| crystal | symmetry | theory | K0 [GPa] |
|---|---|---|---|
| V2WMoC3 | Cm | r²SCAN | 269 |